First-principles data

Within r2SCAN meta-GGA, KLaSn₂O₆ in P4/mmm (+1.2% uniaxial strain along [100]) is found to have a computed band gap of 2.2 eV.
Mg₃HgZnS₅ in R3m (+0.5% biaxial strain in the (11-20) plane) was studied in HSE06 hybrid DFT, where its computed band gap equals 2.2 eV.
Nb₃Ru₅Ni₄ in Pmmm (-2% biaxial strain in the (100) plane) was studied in AM05, where its computed band gap equals 0.0 eV.
YTaGe in I4/mmm was studied in HSE06 hybrid DFT, where its computed band gap equals 0.0 eV.
Within AM05, V₂TaGe₆ in C222 (on the lattice of Hf2TaGe6) is found to have a computed band gap of 0.0 eV.
Within HSE06+SOC, CaGdPTe in R3m is found to have a computed band gap of 0.5 eV.
Within TASK, Sn₅SSe₄ in C2/m (at 1.5 GPa) is found to have a computed band gap of 0.0 eV.
CaMgCu₂P₂ in P3̄m1 was studied in HSE06 hybrid DFT (remark: doubtful), where its computed band gap equals 0.2 eV.